DFT (r2SCAN) gives the (112) surface of Ga$_2$Ge$_2$Se in I4$_1$/amd a surface energy γ of 0.73 J/m2.

DFT (r2SCAN) gives the (10-14) surface of W$_6$BaBr$_3$Cl$_{11}$ in R3 a surface energy γ of 0.18 J/m2.

DFT (r2SCAN) predicts that the (10-10) surface of IrRe in P-6m2 has a surface energy γ of 3.32 J/m2.

r2SCAN+rVV10 gives the (001) surface of Ca8YBiS4F14 in P4mm a surface energy γ of 0.40 J/m2.